Calculated properties

Compound; Space group; Case; Method; Remark; Result
fluorinated α-Al2O3(0001), with 15.3 bridging F per nm²; -; etch step *AlF3 + HF(g) → *AlF3-F + H (on 1 O) (HF splitting its H-F bond), lateral cell size: 1.37 nm²; r2SCAN+rVV10; -; "E_HOMO − E_vac of the slab before reaction -9.32 eV; LUMO level of the slab before the etch step (E_vac = 0) -1.61 eV; μ_⊥(TS) − μ_⊥(initial surface) per cell, positive toward the vacuum -0.11 e Å"
aqueous [Zr(O2)2(H2O)4]; -; "dodecahedral, singlet, ligand bound by 4 O; ligand, in any protonation state: peroxide"; ωB97M-V/SMD//B3LYP-D4 with 12 explicit outer waters; -; intrinsic atomic orbital charge summed over the explicit outer waters 0.10 e
(100)-oriented Si₀.₅Ge₀.₅ with a bare surface (tilted dimers, p(2×2) superstructure); -; reacted HCl (split into Cl (on Si) and H (on Ge)), θ = 0.82 nm⁻²; r2SCAN on r2SCAN+rVV10 geometries; "one random arrangement of the alloy; other products may be lower"; adsorbate-induced vacuum level shift relative to the adsorbate-free surface 0.09 eV
gaseous Nb(NH2)2; -; name: diamidoniobium; ωB97M-V//ωB97X-D3(BJ); -; ground-state spin multiplicity (2S + 1) 4
nickel monosilicide (NiSi); Pnma, #62; Ruᵢ center; RPBE on r2SCAN geometries; "not checked against measurements; it pushes an atom of Ni off its site"; Ru defect formation energy (reference: elemental bulk Ru) 0.48 eV
SiHF₃* on Si/Ti-terminated Ti₅Si₃(0001); -; -; detailed balance with unit sticking on r2SCAN+rVV10//rev-vdW-DF2; "the same calculation in rev-vdW-DF2 missed its lab check on binding energies; run without spin, with rev-vdW-DF2's change with spin added; the program warned about an electronic state"; "log10 of the desorption rate constant in s⁻¹ at 200 °C -4.9; log10 of the desorption rate constant in s⁻¹ at 300 °C -1.1; log10 of the desorption rate constant in s⁻¹ at 400 °C 1.6"
the gas-phase abstraction In(CH3)3 + CH3 → In(CH2)(CH3)2 + CH4; -; -; ωB97X-D3(BJ); -; "entropy of activation at 298 K and 1 bar (doublet pathway, from separated reactants) -131.1 J/(mol K); vibrational zero-point component of Δ‡H on the doublet PES referenced to the separated reactants -1.2 kJ/mol"
bixbyite indium oxide; Ia-3, #206; Ga_In–Fᵢ center, charge state -1, at the In site with 6 O neighbors at 2.18 Å; DFT (r2SCAN); such values missed their lab check, which had only other elements; "In 3d E_B(defective) − E_B(pristine) in the initial-state picture for an atom 1.9 Å from the defect centre -0.40 eV; In 3d E_B(defective) − E_B(pristine) in the initial-state picture for an atom 2.3 Å from the defect centre -0.38 eV; In 3d E_B(defective) − E_B(pristine) in the initial-state picture for an atom 3.4 Å from the defect centre -0.16 eV; In 3d E_B(defective) − E_B(pristine) in the initial-state picture for an atom 4.3 Å from the defect centre -0.37 eV; mean initial-state In 3d binding energy shift of 2 atoms at 5.6 Å from the defect centre, relative to the pristine crystal -0.41 eV"
isolated neutral Co–Pd atom pair; -; lowest-energy spin-unrestricted solution found; scalar-relativistic r2SCAN; -; "N_α − N_β at R = 0.3 Å 1; N_α − N_β at R = 0.35 Å 1; N_α − N_β at R = 0.4 Å 1; N_α − N_β at R = 0.45 Å 1; N_α − N_β at R = 0.5 Å 1; N_α − N_β at R = 0.6 Å 3"
H adatom on Cu(111); -; -; transition-state theory on PBEsol with r2SCAN+rVV10's prefactor; "the same calculation in r2SCAN+rVV10 missed its lab check on barriers; only a scale, as the barrier is under 3 kT"; single-path hopping rate in the most favorable direction at 400 °C 1.4e+12 s⁻¹
a 3-atom Pt cluster on bare wurtzite ZnO(10-10); -; lowest form found, unreacted with the surface; DFT (PBEsol); "the same calculation in r2SCAN+rVV10 missed its lab check; rests on an intact structure that is metastable against reacting with the surface; the program warned about an electronic state; the flat form isn't level"; E_b/n relative to isolated gas-phase atoms (positive = bound) 4.37 eV
B19 WIr; Pmma; -; r2SCAN + spin-orbit coupling + Boltzmann transport; the same calculation in r2SCAN missed its lab check; "phonon-limited electrical resistivity along a at 373 K 19.9 μΩ-cm; phonon-limited electrical resistivity along b at 373 K 16.5 μΩ-cm; ρ_ph along the c axis at 373 K 17.7 μΩ-cm; average electrical resistivity over crystal directions at 373 K, phonon scattering only 17.9 μΩ-cm"
surface reaction cyclo[CH₂CH₂CH₂CHCHCH](ads) → chd(ads) + H(ads) on Mo(110); -; chd: 1,3-cyclohexadiene; optB88-vdW//rev-vdW-DF2; the same calculation in rev-vdW-DF2 missed its lab check; reaction barrier measured from the adsorbed reactant 0.38 eV
gas-phase dissociative electron attachment e⁻ + TiCpMe2 → TiCpMe + CH3⁻; -; -; PBE0-D3(BJ)//ωB97X-D3(BJ); not checked against measurements; 0 K thermochemical threshold energy 2.50 eV
monoclinic HfO2; P21/c; interstitial Ni, in the lowest form on its migration path; DFT (r2SCAN); not checked against measurements; "minimum principal component of the elastic dipole tensor for q = 0 (positive = expansive) 4.1 eV; middle principal value of the elastic dipole tensor P_ij at q = 0 (positive = expands the crystal) 5.6 eV; largest principal value of the elastic dipole tensor in charge state 0 (positive for lattice expansion) 13.1 eV"
isolated neutral Li–Cr atom pair; -; lowest-energy spin-unrestricted solution found; scalar-relativistic r2SCAN; -; "N_α − N_β at R = 0.3 Å 1; N_α − N_β at R = 0.35 Å 1; N_α − N_β at R = 0.4 Å 1; N_α − N_β at R = 0.45 Å 1; N_α − N_β at R = 0.5 Å 1; N_α − N_β at R = 0.6 Å 1"
Al3Ti; I4/mmm; randomly placed Ti vacancies, D022 structure, 12.0 per 100 lattice sites, or 48% of the Ti sites, atoms at rest, averaged over directions; r2SCAN + Kubo-Greenwood on PBEsol geometries; "not checked against measurements; many defects may have changed form on relaxing; a cell changed shape, which a film might not allow"; "residual resistivity ρ_0 122 μΩ-cm; specific residual resistivity of the defects ρ_0/c 10 μΩ cm per % of sites"
gas-phase reaction Ta(NEt)(OiPr)3 → Ta(NEt)H(OiPr)2 + Me2CO; -; -; transition-state theory on CCSD(T)//PBE0-D3(BJ); "not checked against measurements; the saddle lies below the separated products"; "lg(k∞/s⁻¹) at T = 200 °C -8.0; lg(k∞/s⁻¹) at T = 300 °C -4.2; lg(k∞/s⁻¹) at T = 400 °C -1.6"
SiC; P63mc; In on Si's site at the single Shockley stacking fault (3,1) on (0001), 4H polytype, Zhdanov numbers counted towards the Si face, charge -1; r2SCAN (VASP); "not checked against measurements; uncertain by about 0.005 eV from the potential step across the fault"; "segregation energy (on the site nearest the fault plane, negative if bound, from the bulk's hexagonal site, from the side of the polar fault on which the guest's energy is lower) 0.026 eV; segregation energy (on the lowest site near the fault, negative if bound, from the bulk's hexagonal site, from the side of the polar fault on which the guest's energy is lower) -0.068 eV"
H-covered Si(111); -; "reaction Si3H8(g) + H* → SiH3* + Si2H6(g) (exchange with a surface group; the molecule's Si atom gives one of its own H atoms to the leaving group, and takes the surface's) at a surface Si atom, 1.15 nm² cell"; transition-state theory on ωB97M-V//r2SCAN+rVV10; "not checked against measurements; a higher saddle may lie on the way"; "lg(k/s⁻¹), adsorbed state → TS, at 800 °C 4.3; lg(k/s⁻¹), adsorbed state → TS, at 1000 °C 5.6"
Al(CH₃CH(CH₂)CH₃)Cl(ads) → Al(CH₃CH(CH₂)CH₃)(ads) + Cl(ads) on γ-TiAl(110) (Al termination); -; -; rev-vdW-DF2; this method puts whole depositions too far uphill; reaction energy at infinite separation of the adsorbed species 0.14 eV
amorphous indium-zinc oxide (5:1 In:Zn); -; "O atom (bonded to 3 In; 3.19 Å from the defect) at an O vacancy (charge +2; the missing O was bonded to 4 In; nearest metals In at 2.3 Å, In at 2.5 Å, In at 2.6 Å, In at 2.7 Å and Zn at 3.2 Å)"; DFT (r2SCAN); "not checked against measurements; a learned potential made the glass; without the cell's charged background, about 0.2 eV higher per unit of positive charge; with the core hole its sign may differ"; "initial-state O 1s core-level binding energy shift relative to the O average in the defect-free film 0.02 eV; defect-induced initial-state shift in the O 1s binding energy of the same atom -0.03 eV"
IGZO (InGaZnO₄); P2/m, #10; Sn_Ga–Oᵢ center, Ga and Zn ordered in rows, charge 0, spin 1/2, about C1 symmetry, nucleus: Zn with 5 O at 1.94 to 2.14 Å, 2.14 Å from the atom with the most spin, mean of 2 alike; r2SCAN on HSE06 geometries; this charge is never the stable one; net unpaired spin inside the atomic Voronoi polyhedron 0.001 electrons
Al-site Cl at the commensurate Al₃Sc(111)/TaN(0001) heterointerface, with TaN in the WC structure type and Ta-terminated; -; 0.87 nm² of interface per solute atom, surface cell ratio 1:4, relative rotation 0°, residual TaN strain -1.6% / -1.6%; DFT (r2SCAN); "not checked against measurements; an idealized interface, with no sites tried inside the TaN; the host has moments that may be an artifact; the conductor would break within itself first"; free-surface segregation energy (substitutional, bulk Al₃Sc reference, solute on the Al₃Sc fracture face, negative = binding) -3.37 eV